| Crystal | Space group | System | Method | Result |
|---|---|---|---|---|
| LuNb6Cl18 | R-3 | (10-11) facet, outermost layer Cl, subsurface Lu and, on the other side, outermost layer Cl, subsurface 2 Cl | r²SCAN+rVV10 | mean surface energy 0.37 J/m²; mean tensile surface stress averaged over directions -0.1 N/m |
| Sc3WO7 | C2221 | (001) surface, ending in half a plane of Sc2O3 over 2 O | r²SCAN+U | mean surface energy 1.00 J/m²; filled surface states above valence top 0.25 eV; mean tensile surface stress averaged over directions 1.0 N/m |
| EuIrSi3 | I4mm | (101) facet, outermost layer Si, subsurface Si and Ir and, on the other side, outermost layer Eu, subsurface Si | r²SCAN | mean surface energy 1.37 J/m²; mean tensile surface stress averaged over directions 1.4 N/m |
| Ca2MnPt3Ge4 | P-4m2 | (001) surface, ending in half a plane of Ca over Ge and, on the other side, ending in half a plane of Ca over Pt | r²SCAN | mean surface energy 1.24 J/m²; mean tensile surface stress averaged over directions -0.7 N/m |
| Ca2Pd3Al | R-3m | (10-11) facet, outermost layer Pd, subsurface Ca and, on the other side, outermost layer Ca, subsurface Pd2Al | r²SCAN | mean surface energy 1.09 J/m²; mean tensile surface stress averaged over directions 1.8 N/m |
| Lu3SnC | Pm-3m | (100) facet, outermost layer LuSn, subsurface Lu2C and, on the other side, outermost layer Lu2C, subsurface LuSn | r²SCAN | mean surface energy 1.17 J/m²; mean tensile surface stress averaged over directions 1.8 N/m |
| ordered BeSiAs1.5P0.5 | C2 | (110) facet, outermost layer a half-occupied layer of As, subsurface Be, As and Si and, on the other side, outermost layer a half-occupied layer of As, subsurface Be | r²SCAN | mean surface energy 1.20 J/m²; empty surface states below conduction bottom 0.72 eV; mean tensile surface stress averaged over directions 2.9 N/m |
| CaRh2Si2 | I4/mmm | (101) surface, ending in Ca over Rh and, on the other side, ending in Rh over Si | r²SCAN | mean surface energy 1.84 J/m²; mean tensile surface stress averaged over directions 1.0 N/m |